Computed values

## Cl-adsorbed Rh(111) (θ = 5.4 Cl/nm², initially adsorbate-free surface), cell area 0.75 nm²
RPBE//r2SCAN+rVV10 results
remark: r2SCAN+rVV10 missed its lab check on level shifts; r2SCAN+rVV10's magnetism here may be an artefact
vacuum level relative to the Fermi level: 4.92 eV
change in work function from the unmodified surface: -0.06 eV